DFT results

Crystal & Space group & Case & Functional & Share of the mode's kinetic energy (on the defect's B) & Share of the mode's kinetic energy (on an N 1.65 Å from the defect's B) & Share of the mode's kinetic energy (on an N 1.68 Å from the defect's B) & Share of the mode's kinetic energy (on an N 1.66 Å from the defect's B) & Share of the mode's kinetic energy (on an N 1.67 Å from the defect's B) & Angle of the motion from the c axis (for the defect's B) [degrees] \\
\hline
wurtzite gallium(III) nitride & P6$_{3}$mc & substitutional B on the Ga site paired with substitutional Fe on the Ga site, charge 0, C1 symmetry, local vibrational mode: the 7th highest of 7, in a phonon gap & r²SCAN & 0.22 & 0.21 & 0.14 & 0.12 & 0.10 & 35 \\